Formula & Case & Functional & Nearest Ni neighbor distance of the Mg solute [Å] & Nearest Al neighbor distance of the Mg solute [Å] & Bader charge of the Mg solute [e] & Voronoi volume of the Mg solute [Å³] \\
\hline
Al-site Mg at the [11̄0] symmetric tilt Σ3 (111) grain boundary in CsCl-type NiAl & solute at its minimum-energy site, area per solute 0.57 nm² & r2SCAN & 2.65 & 2.93 & 1.60 & 14.5 \\